Calculated properties

formula; space group; system; functional; remark; result
(2×1)-reconstructed Si0.5Ge0.5(100) surface with one H bonded to each dimer atom and 1.6 HCl per nm² added afterward; -; recoil ejection of H from the surface, kick along the outward normal to the H atom, which has 1 H-Ge bond to the surface and lies 0.49 Å below the highest atom, 1.22 nm² cell at 0 K; r²SCAN; Bader's method divides the host's own bonds unreliably; average QTAIM charge of the Ge atoms directly bonded to it before the impulse 0.24 e
Zn2SnO4; P4122, tetragonal; tungsten in an interstitial position (W_i); r²SCAN; "the guest may have taken a host atom's site; this charge state isn't settled"; "Bader charge of the W atom in charge state +6 3.13 e; Bader charge of the W atom in charge state +5 2.82 e; Bader charge of the W atom in charge state +4 2.44 e"
ZrSiO4; I41/amd, tetragonal; nitrogen substituting for oxygen (N_O), charge +3, spin 1, about C1 symmetry, nucleus: Zr with 8 O at 2.02 to 2.71 Å, 3.68 Å from the atom with the most spin; DD-PBE0 on HSE06 geometries; "this charge is never the stable one; a lower, rearranged state exists"; "⁹¹Zr nuclear quadrupole coupling constant (NQCC) -50.9 MHz; integrated spin magnetization in the atom's Voronoi volume 0.006 electrons"
O-deficient site (V_O) with 2 Cl added, close to the a-SiO2/a-InGaZnO4 interface; -; 1.3 Å into the amorphous InGaZnO4 from interface 1; HSE; "one site in one model; the glass itself may hold the carrier; includes a wider rearrangement of the stack; its depth differs with its charge; this method missed its lab check"; +2/0 CTL referenced to the VBM of amorphous InGaZnO4 1.68 eV
amorphous In-Zn oxide (In:Zn = 1:5); -; "O atom (bonded to 1 In and 3 Zn; 3.59 Å from the defect) at an O vacancy holding one H (charge +1; as H on metal; the missing O was bonded to 4 Zn; nearest metals Zn at 1.9 Å, Zn at 2.0 Å, Zn at 2.1 Å, Zn at 3.1 Å and Zn at 3.1 Å)"; HSE06 on r2SCAN geometries; "such values missed their lab check; a learned potential made the glass; the sign means little, as η is near 1"; oxygen-17 quadrupolar coupling C_Q -2.09 MHz
gas-phase dissociative ionization e⁻ + Hf(NMe2)3(NSi2H6) → Hf(NMe2)2(NSi2H6) + NMe2⁺ (rearranged) + 2 e⁻; -; -; B2GP-PLYP-D3(BJ)//ωB97X-D3(BJ); not checked against measurements; minimum energy thermochemically required for the reaction at 0 K 9.98 eV
Ru(CH3C(CH2)CH3)Cl(CO)3* → RuCl(CO)3* + CH3C(CH2)CH3* on the Al/Ru-terminated RuAl(110) surface; -; -; r2SCAN+rVV10//rev-vdW-DF2; "the same calculation in rev-vdW-DF2 missed its lab check; a ligand is bound by another atom than usual; the barrier may be far too high, as the path may not begin at the reactant's lowest pose; the slab's lower magnetic state isn't used"; activation energy (E_a) relative to the adsorbed reactant state 1.54 eV
PtSSe (Se-Pt-S from the bottom) on SnS2 bilayer in AbC BcA stacking; -; sites lettered from the bottom, anions in capitals, strained to a common lattice; DFT-LDA; not checked against measurements; "vacuum-aligned VBM (upper-side vacuum) -6.475 eV; CBM vs. vacuum (top surface) -6.020 eV"
the transition state of the gas-phase silylation VCl4 + SiHCl3 → V(SiCl3)Cl3 + HCl; -; doublet path; ωB97X-D3(BJ); spin-contaminated; "H···Cl separation in the nascent bond 1.40 Å; Mayer bond order of the forming H-Cl bond 0.60"
the reaction MoO2F2* → MoOF2* + O* on Mo(110) precovered with 10.7 Si per nm²; -; 1.12 nm² cell; RPBE//rev-vdW-DF2; the barrier may be too high, as the path starts above the reactants' lowest state; E_TS − E(gas-phase reactant) -0.01 eV
amorphous In-Ga-Zn oxide (In:Ga:Zn = 1:1:4); -; "Zn atom (bonded to 4 O; 3.58 Å from the defect) at interstitial H (charge -1; as a hydroxyl; nearest metals Zn at 2.5 Å, Zn at 2.7 Å, Zn at 2.8 Å, Zn at 2.8 Å and Ga at 3.0 Å)"; r²SCAN; "not checked against measurements; a learned potential made the glass; metals trap two of the electrons, and in HSE06 such forms are almost never as stable as charge +1; without the cell's charged background, about 0.2 eV higher per unit of positive charge; with the core hole its sign may differ"; "Zn 1s binding energy shift in the initial-state approximation, relative to the Zn mean in the pristine film 0.25 eV; Zn 1s binding energy shift without final-state effects, relative to the same atom in the absence of the defect 0.11 eV"
α-cristobalite SiO2(101) with a single-silanol density of 4.9 nm⁻²; -; "band of the Zr-O stretch of O bonded to Hf and Zr (mixed with the Hf-O stretch of O bonded to Hf and Zr; one mode per cell) at the reacting site after the step Hf-O-H* + ZrCl4 → Hf-O-ZrCl3* + HCl (earlier: HfCl4 binds at O-H and loses Cl as HCl, then H2O replaces the grafted group's Cl with OH, releasing HCl (three times)), 1.6 nm² cell"; rev-vdW-DF2; "not checked against measurements; the product may have lower forms; less sure, as it couples to atoms that were held"; I_IR per cell (E ⊥ surface) 21 km/mol
slab of Ge(111) whose top-layer atoms are each capped with one H; -; etch step (*Ge)Si(OH)3 + HF(g) + H2O(g) → *GeH + H2O(g) + SiF(OH)3(g) (HF breaking the last Si-Ge back bond, with H2O as the proton's relay), 1.25 nm² cell; transition-state theory on RPBE//r2SCAN+rVV10; r2SCAN+rVV10 missed its lab check on barriers; "log10 of the elementary-step rate constant in s⁻¹ from the adsorbed state at T = 25 °C -10.8; log10 of the elementary-step rate constant in s⁻¹ from the adsorbed state at T = 250 °C -1.6; log10 of the elementary-step rate constant in s⁻¹ from the adsorbed state at T = 600 °C 3.2"
transition state for O diffusion into W(100); -; 1.2 O atoms/nm², between its most stable site on the surface and that up to 2.15 Å deep; rev-vdW-DF2; -; "h_O above the clean-surface top atomic plane -2.44 Å; nearest-neighbor O–W distance 1.97 Å; atoms-in-molecules (AIM) charge of oxygen -1.23 e"
Au; Fm-3m; N trapped at a vacancy, vacancies in equilibrium, under 1 bar of N2, if no compound forms; PBEsol on rescaled r2SCAN geometries; not checked against measurements; "log10 of the equilibrium concentration of dissolved N in atoms per host atom at 100 °C -57.4; log10 of the equilibrium concentration of dissolved N in atoms per host atom at 400 °C -33.2; log10 of the equilibrium concentration of dissolved N in atoms per host atom at 800 °C -22.0"
a shorted capacitor of wurtzite ZnO (0001) between W-ended WN(0001) electrodes; -; 8 cation planes thick, NiAs-type WN strained to fit the film, single domain; PBEsol with a finer k-mesh on r2SCAN+rVV10 geometries; "the same calculation in r2SCAN+rVV10 missed its lab check; an interface reacted; carriers spilled into the film in r2SCAN+rVV10, so barriers and fields reflect a pinned band edge, not the interface; includes any change in the interface's bonding"; n-type SBH difference between polarization states (away from minus toward the electrode) 1.34 eV
clean Si(001)-2×1 terminated by a monolayer of As; -; neutral N atom on Si's site, 2.36 nm² cell; HSE06-D3(BJ)//r2SCAN+rVV10; "r2SCAN+rVV10 missed its lab check; includes a rearrangement of the surface"; "segregation energy from the ninth to the second atomic layer, negative if favourable 0.16 eV; E(layer 3, under a dimer row) − E(layer 9) -0.71 eV; ΔE_seg (L9 → L4, trough site between dimer rows), <0 favourable 0.29 eV; segregation energy from layer 9 to layer 4 (beneath a dimer row), negative if favorable -0.33 eV; E(layer 6) − E(layer 9) 0.03 eV"
AlN(0001), with three F for every four top Al atoms; -; "Br atom (bonded to Al of the surface; accepting an H bond from F) of reacted HBr (split into Br (on Al) and H (on F)), coverage 1.00 per nm²"; r2SCAN+rVV10; "the slab has an unscreened polarization field; other products may be lower"; "distance from adsorbate Br to the bonded surface Al atom 2.38 Å; H-bond distance as acceptor, measured to the H on the donor F 1.84 Å; vertical position with respect to the top non-H surface atom prior to adsorption 0.6 Å"
gas-phase ion-pair formation e⁻ + TeMePh → TePh⁻ + CH3⁺ + e⁻; -; -; ωB97M-V//ωB97X-D3(BJ); not checked against measurements; minimum energy thermochemically required for the reaction at 0 K 9.83 eV
amorphous In-Ga-Zn-O (In:Ga:Zn = 2:1:2); -; "Zn atom (bonded to 4 O; 3.88 Å from the defect) at an O vacancy with one H 2.2 Å away (charge -1; as H on metal; the missing O was bonded to 3 In and 1 Ga; the metals nearest to the vacant site are Ga at 1.6 Å, In at 2.2 Å, In at 2.5 Å, In at 2.5 Å and Ga at 3.4 Å)"; r²SCAN; "not checked against measurements; a learned potential made the glass; it may ionize in a larger cell; metals trap two of the electrons, and in HSE06 such forms are almost never as stable as charge +1; without the cell's charged background, about 0.2 eV higher per unit of positive charge; with the core hole its sign may differ"; "Zn 1s binding energy shift in the initial-state approximation, relative to the Zn mean in the pristine film 0.53 eV; Zn 1s binding energy shift without final-state effects, relative to the same atom in the absence of the defect 0.19 eV"
gaseous WF5(OSiMe3); -; name: pentafluoro(trimethylsiloxo)tungsten; binary-encounter-Bethe (BEB) theory on G0W0 levels//ωB97X-D3(BJ); not checked against measurements; "total electron-impact ionization cross section at the peak 22.8 Å²; electron energy at the ionization cross section maximum 94 eV"
reaction Rh(EtCp)(cod)* → Rh(cod)* + (EtCp)* on Rh(111) precovered with 1.3 (EtCp) per nm²; -; 1.57 nm² cell, cod: 1,5-cyclooctadiene; r2SCAN+rVV10//rev-vdW-DF2; "the same calculation in rev-vdW-DF2 missed its lab check on clean surfaces' barriers; the energy of spin polarization is rev-vdW-DF2's; the path may rise further; any barrier to entering the layer is left out; only an estimate, as no saddle converged; the slab's lower magnetic state isn't used"; E_TS − E(gas-phase reactant) -0.69 eV
SiH3 adsorbed on Co/Si-terminated CoSi(100) precovered with 0.6 iPr-dad per nm²; -; 1.56 nm² cell, iPr-dad: 1,4-diisopropyl-1,4-diazabutadiene; optB88-vdW//rev-vdW-DF2; "the same calculation in rev-vdW-DF2 missed its lab check on clean surfaces; the clean surface's cell may differ in width"; adsorption energy relative to that on the clean surface (positive = destabilized) -0.18 eV
bare Ta(110) surface; -; "C atom (in C2H5N; bonded to 3 H and N) of reacted SiMe2(NMe2)2 (split into C4H12NSi (on Ta), C2H5N (on Ta) and H (on Ta)), coverage 0.81 per nm²"; r2SCAN on r2SCAN+rVV10 geometries; other products may be lower; "Bader effective charge of carbon in the ground state 0.33 e; Bader atomic charge q(C) in the core-hole final state, hole charge counted -0.81 e; Bader electrons gained by the adsorbate upon core-hole creation (overestimates the charge transfer) 0.56"